| Crystal | Space group | Theory | Result |
|---|---|---|---|
| PtNbGe | P63mc, No. 186 | HSE06 | density of states within about 0.2 eV of the Fermi energy 0.540 states/eV per atom; G_Hill 57.52 GPa; Young's modulus E in the Hill approximation 156.8 GPa; elastic modulus C11 313.8 GPa; elastic modulus C12 207.8 GPa; elastic modulus C13 130.3 GPa |
| Pt2Pd2Cd | Immm | r2SCAN | average volume per atom 16 Å^3/atom |